Computed values

Task: estimate the r2SCAN result for Hf2ZrAs in No. 63.
Answer: formation energy -0.76 eV per atom